amorphous C60H40 at 2.467 g/cm³ by r2SCAN+rVV10 (remark: a learned potential made the glass; the glass is under strong stress) => Cahill-Pohl minimum thermal conductivity at 300 K 2.1 W/(m K), Cahill-Pohl minimum thermal conductivity at high temperature 5.5 W/(m K), longitudinal speed of sound 13.7 km/s, transverse speed of sound 7.80 km/s
amorphous Al70P30 oxide by r2SCAN+rVV10 (remark: a learned potential made the glass) => Cahill-Pohl minimum thermal conductivity at 300 K 1.3 W/(m K), Cahill-Pohl minimum thermal conductivity at high temperature 1.6 W/(m K), longitudinal speed of sound 6.74 km/s, transverse speed of sound 3.86 km/s
Si–B–C glass (40 at.% Si, 46 at.% B and 14 at.% C, mass density 2.492 g cm⁻³) by r2SCAN+rVV10 (remark: a learned potential made the glass) => Cahill-Pohl minimum thermal conductivity at 300 K 1.5 W/(m K), Cahill-Pohl minimum thermal conductivity at high temperature 2.2 W/(m K), longitudinal speed of sound 9.54 km/s, transverse speed of sound 5.59 km/s
Si0.55La0.3Ti0.1B0.05O1.825 glass by r2SCAN+rVV10 (remark: a learned potential made the glass) => Cahill-Pohl minimum thermal conductivity at 300 K 0.90 W/(m K), Cahill-Pohl minimum thermal conductivity at high temperature 1.0 W/(m K), longitudinal speed of sound 5.01 km/s, transverse speed of sound 2.73 km/s
Sn0.74Zn0.17Ge0.09O1.83 glass by r2SCAN+rVV10 (remark: a learned potential made the glass) => Cahill-Pohl minimum thermal conductivity at 300 K 0.92 W/(m K), Cahill-Pohl minimum thermal conductivity at high temperature 1.0 W/(m K), longitudinal speed of sound 4.97 km/s, transverse speed of sound 2.52 km/s
Zr0.44Hf0.25Ti0.25Ta0.06O2.03 glass by r2SCAN+rVV10 (remark: a learned potential made the glass) => Cahill-Pohl minimum thermal conductivity at 300 K 1.0 W/(m K), Cahill-Pohl minimum thermal conductivity at high temperature 1.2 W/(m K), longitudinal speed of sound 5.38 km/s, transverse speed of sound 2.84 km/s
Ge0.48Te0.34Se0.18 glass by r2SCAN+rVV10 (remark: a learned potential made the glass; its conductivities tend to be high) => Cahill-Pohl minimum thermal conductivity at 300 K 0.31 W/(m K), Cahill-Pohl minimum thermal conductivity at high temperature 0.32 W/(m K), longitudinal speed of sound 2.61 km/s, transverse speed of sound 1.43 km/s
In0.61Zn0.39O1.31 glass by r2SCAN+rVV10 (remark: a learned potential made the glass) => Cahill-Pohl minimum thermal conductivity at 300 K 0.89 W/(m K), Cahill-Pohl minimum thermal conductivity at high temperature 1.0 W/(m K), longitudinal speed of sound 4.99 km/s, transverse speed of sound 2.44 km/s
amorphous Hf73Lu16Al11 oxide by r2SCAN+rVV10 (remark: a learned potential made the glass) => Cahill-Pohl minimum thermal conductivity at 300 K 0.91 W/(m K), Cahill-Pohl minimum thermal conductivity at high temperature 1.0 W/(m K), longitudinal speed of sound 4.70 km/s, transverse speed of sound 2.50 km/s
Si–C glass (36 at.% Si and 64 at.% C, mass density 2.861 g cm⁻³) by r2SCAN+rVV10 (remark: a learned potential made the glass) => Cahill-Pohl minimum thermal conductivity at 300 K 1.7 W/(m K), Cahill-Pohl minimum thermal conductivity at high temperature 2.8 W/(m K), longitudinal speed of sound 10.9 km/s, transverse speed of sound 6.55 km/s
Si0.94Al0.06O1.97 glass by r2SCAN+rVV10 (remark: a learned potential made the glass; the cells have voids) => Cahill-Pohl minimum thermal conductivity at 300 K 1.1 W/(m K), Cahill-Pohl minimum thermal conductivity at high temperature 1.2 W/(m K), longitudinal speed of sound 6.10 km/s, transverse speed of sound 3.65 km/s
Ge0.05P0.15Te0.47S0.33 glass by r2SCAN+rVV10 (remark: a learned potential made the glass; the alloy has partly unmixed; its conductivities tend to be high) => Cahill-Pohl minimum thermal conductivity at 300 K 0.28 W/(m K), Cahill-Pohl minimum thermal conductivity at high temperature 0.28 W/(m K), longitudinal speed of sound 2.40 km/s, transverse speed of sound 1.31 km/s